orthorhombic Rb₂U₃O₉ (No. 47) was studied in r²SCAN, where its maximum on-site magnetic moment equals 0.90 μ_B, its magnetisation μ_0M equals 0.00 T and its energy of the lowest non-ferromagnetic order relative to the ferromagnetic state equals -8 meV per magnetic atom.
Within r²SCAN, LuFe2Si2 (Pbcm) is found to have a maximum on-site magnetic moment of 2.29 μ_B, a magnetisation μ_0M of 0.00 T and an energy of the lowest non-ferromagnetic order relative to the ferromagnetic state of -112 meV per magnetic atom.
Within r²SCAN, TcNi6Ga (P4/mmm) is found to have a maximum on-site magnetic moment of 0.95 μ_B, a magnetisation μ_0M of 0.27 T, an absolute value of the spin polarization at E_F of 40 % and an energy of the lowest non-ferromagnetic order relative to the ferromagnetic state of 23 meV per magnetic atom.
triclinic Rb₁₃Fe₄O₁₇ (No. 1) was studied in r²SCAN+U (remark: the magnetic order is undecided), where its maximum on-site magnetic moment equals 2.35 μ_B, its magnetisation μ_0M equals 0.18 T and its energy of the lowest non-ferromagnetic order relative to the ferromagnetic state equals 0.0 meV per magnetic atom.
monoclinic Mn₃F₈ (No. 3) was studied in r²SCAN+U+rVV10, where its maximum on-site magnetic moment equals 4.15 μ_B, its magnetisation μ_0M equals 1.07 T and its energy of the lowest non-ferromagnetic order relative to the ferromagnetic state equals 7 meV per magnetic atom.
Within r²SCAN, tetragonal RaMnBiSb (No. 139) is found to have a maximum on-site magnetic moment of 4.25 μ_B, a magnetisation μ_0M of 0.00 T, an absolute value of the spin polarization at E_F of 0.0 % and an energy of the lowest non-ferromagnetic order relative to the ferromagnetic state of -272.8 meV per magnetic atom.
PbMgMn2O6 (R-3) was studied in r²SCAN+rVV10, where its maximum on-site magnetic moment equals 2.49 μ_B, its magnetisation μ_0M equals 0.00 T and its energy of the lowest non-ferromagnetic order relative to the ferromagnetic state equals -5 meV per magnetic atom.
triclinic FeNiSi₂ (No. 1) was studied in r²SCAN (remark: the magnetic order is undecided), where its maximum on-site magnetic moment equals 0.49 μ_B, its magnetisation μ_0M equals 0.00 T, its absolute value of the spin polarization at E_F equals 0.0 % and its energy of the lowest non-ferromagnetic order relative to the ferromagnetic state equals -2 meV per magnetic atom.